Computed values

HSE06 gives Ga₂YBO₆ [C2/c, no. 15] a theoretical min. direct gap of 5.43 eV and a bandgap calculated with spin–orbit coupling (SOC) of 5.37 eV.
HSE06 predicts that Sr2HoMoO6 [P21/c] (remark: 4f levels left out) has a theoretical min. direct gap of 1.47 eV.
HSE06 predicts that C₁₂H₈F₂N₂O₂ [P1̄, no. 2] has a theoretical min. direct gap of 3.02 eV and a bandgap calculated with spin–orbit coupling (SOC) of 3.00 eV.
HSE06 gives C₁₄H₁₄N₆O [Cc, no. 9] a theoretical min. direct gap of 5.84 eV and a bandgap calculated with spin–orbit coupling (SOC) of 5.77 eV.
HSE06 gives HfHo₃Na₃S₈ [R3̄m, no. 166] (remark: 4f levels left out) a theoretical min. direct gap of 2.86 eV, a bandgap calculated with spin–orbit coupling (SOC) of 2.79 eV and a theoretical direct gap E_g,dir with spin-orbit coupling included of 2.79 eV.
r2SCAN+rVV10 predicts that UCuCl₆ [Cm, no. 8] has a theoretical min. direct gap of 1.32 eV and a bandgap calculated with spin–orbit coupling (SOC) of 1.12 eV.
HSE06 gives OsAc₂NaO₆ [P2₁/c, no. 14] a theoretical min. direct gap of 2.56 eV.
HSE06 predicts that Mg₂K₂Se₂S [C2/m, no. 12] has a theoretical min. direct gap of 3.55 eV and a bandgap calculated with spin–orbit coupling (SOC) of 3.50 eV.
HSE06 gives Hg(PF6)Br [P1] a theoretical min. direct gap of 3.50 eV, a bandgap calculated with spin–orbit coupling (SOC) of 3.21 eV and a theoretical direct gap E_g,dir with spin-orbit coupling included of 3.44 eV.
HSE06 predicts that Na2SmBiS4 [P2/m] (remark: 4f levels left out) has a theoretical min. direct gap of 2.87 eV.
r2SCAN+U+rVV10 gives MnRbI₂Br [I4cm, no. 108] a theoretical min. direct gap of 3.26 eV and a bandgap calculated with spin–orbit coupling (SOC) of 2.95 eV.
HSE06 gives Ca₃Na₆P₄S₁₆ [R3m, no. 160] a theoretical min. direct gap of 3.45 eV and a bandgap calculated with spin–orbit coupling (SOC) of 3.44 eV.
HSE06 gives USc₂Tl₂S₆ [C2/m, no. 12] a theoretical min. direct gap of 2.41 eV.
HSE06 gives LaHPo [P6̄m2, no. 187] a theoretical min. direct gap of 2.53 eV, a bandgap calculated with spin–orbit coupling (SOC) of 1.54 eV and a theoretical direct gap E_g,dir with spin-orbit coupling included of 1.92 eV.
r2SCAN+rVV10 gives Bi₂LuNaCs₂ [Ibam, no. 72] a theoretical min. direct gap of 1.55 eV and a bandgap calculated with spin–orbit coupling (SOC) of 1.07 eV.
GW (G0W0 from r2SCAN) gives CsAsF₄ [P2₁, no. 4] a theoretical min. direct gap of 8.69 eV, a Z(VBM) of 0.82, a QP renormalization factor Z_CBM of 0.86, a bandgap calculated with spin–orbit coupling (SOC) of 8.66 eV and a theoretical direct gap E_g,dir with spin-orbit coupling included of 8.67 eV.
r2SCAN+rVV10 gives C₁₂H₄Cl₄O₂ [P1̄, no. 2] a theoretical min. direct gap of 0.92 eV.
GW (G0W0 from r2SCAN) gives ZrFeF₆ [P1̄, no. 2] a theoretical min. direct gap of 5.33 eV, a bandgap calculated with spin–orbit coupling (SOC) of 5.30 eV, a Z(VBM) of 0.72 and a QP renormalization factor Z_CBM of 0.73.
HSE06 gives FeAg₃F₇ [Cm, no. 8] a theoretical min. direct gap of 1.00 eV.
HSE06 gives C9H7BN10 [P-1] a theoretical min. direct gap of 3.56 eV and a bandgap calculated with spin–orbit coupling (SOC) of 3.51 eV.
HSE06 gives kieserite-type NiSeO₄·H₂O a theoretical min. direct gap of 5.08 eV.
HSE06 predicts that Li2NpSnBr8 [P-1] has a theoretical min. direct gap of 1.80 eV.
HSE06 gives Sn₂Sr₃O₇ [I4/mmm, no. 139] a theoretical min. direct gap of 4.38 eV, a bandgap calculated with spin–orbit coupling (SOC) of 3.91 eV and a theoretical direct gap E_g,dir with spin-orbit coupling included of 4.37 eV.
HSE06 gives SnRbCl₂F [P2₁/m, no. 11] a theoretical min. direct gap of 4.26 eV, a bandgap calculated with spin–orbit coupling (SOC) of 3.92 eV and a theoretical direct gap E_g,dir with spin-orbit coupling included of 4.23 eV.